a-InGaZnO (In:Ga:Zn = 5:1:6), O atom (bonded to 2 In and 2 Zn; 3.69 Å from the defect) at an O vacancy holding one H (charge -1; as H on metal; the missing O was bonded to 3 In; nearest metals In at 1.9 Å, In at 2.2 Å, In at 2.4 Å, In at 2.5 Å and Ga at 3.6 Å) by LAK on r2SCAN geometries (remark: such values missed their lab check; a learned potential made the glass; it may ionize in a larger cell; metals trap two of the electrons, and in HSE06 such forms are almost never as stable as charge +1; includes a lasting rearrangement of the glass) => quadrupole coupling C_Q of ¹⁷O -1.93 MHz
bare Mo(110) surface, MoCl5 adsorbed on a full inhibitor layer of trichloro(propyl)silane (bound by Si(nPr)Cl3 → SiC3H7* + 3 Cl*; 2.0 per nm²), less one molecule per cell,, 1.54 nm² periodic slab, gas held at 10 Pa by transition-state theory on r2SCAN+rVV10 (remark: not checked against measurements; the inhibitors move aside, over an unknown barrier; the reference layer relaxed to a lower form; with estimated vibrations) => log10 of the equilibrium fractional coverage by the intact molecule, ignoring reactions (400 °C) 0.0
amorphous Al2O3 with 7.2×10¹⁴ OH/cm², Mo(CO)6 adsorbed on a full inhibitor layer of acetylacetone (enol) (bound by Hacac + OH* → C5H7O2* + H2O; 3.6 per nm²), 1.11 nm² periodic slab, gas held at 10 Pa by transition-state theory on r2SCAN+rVV10 (remark: not checked against measurements; one patch of a glass that a learned potential made; the slab has a lower form; with estimated vibrations) => log10 of the equilibrium fractional coverage by the intact molecule, ignoring reactions (250 °C) -8.7
α-cristobalite SiO2(101) with 4.9 single silanols per nm², band of the O-H stretch of hydrogen-bonded OH bonded to Si (the higher in wavenumber of 2 such; one mode per cell) at the reacting site after the step O-SiH3* + H2O → O-SiH2(OH)* + H2 (earlier: SiH3(NiPr2) binds at O-H and loses NiPr2 as HNiPr2), 1.6 nm² cell by r2SCAN+rVV10 (remark: such values missed their lab check in r2SCAN+rVV10; the product may have lower forms) => harmonic wavenumber 3600 cm-1, harmonic wavenumber with D in place of H 2621 cm-1
dipolar dissociation (DD) channel e⁻ + PdOBr → O⁻ + [PdBr]⁺ + e⁻ (gas phase) by CCSD(T)//ωB97X-D3(BJ) (remark: not checked against measurements) => thermochemical threshold energy at 0 K 10.42 eV
single Cu adatom on the Al(110) surface by r2SCAN+rVV10 (remark: the adatom is metastable, as it's lower once it enters or rearranges the surface) => energy change on exchange with a surface atom -0.168 eV
the reaction SiHN(C(CH3)(NCH3))(CH3)* → SiN(C(CH3)(NCH3))(CH3)* + H* on Co(0001) by RPBE//rev-vdW-DF2 (remark: not checked against measurements) => reaction energy (each species adsorbed separately) -0.60 eV
4-layer WSe2 with AbA CaC BcB CbC stacking, site letters run upward through the stack, cations lowercase and anions uppercase by rev-vdW-DF2 (remark: not checked against measurements) => spacing between the facing atomic planes of layers 1 and 2 (from the bottom) 3.184 Å, spacing between the facing atomic planes of layers 2 and 3 (from the bottom) 3.184 Å, spacing between the facing atomic planes of layers 3 and 4 (from the bottom) 3.176 Å